| Formula | Symmetry | Functional | Smallest HSE06 direct gap between the first and second conduction bands near the band edge (up to 5 eV) [eV] |
|---|---|---|---|
| orthorhombic LaInO3 | Pnma | HSE06 | 2.14 |
| Al4SiC4 | P63mc, no. 186 | HSE06 | 0.09 |
| spinel magnesium gallate | Fd-3m, no. 227 | HSE06 | 2.88 |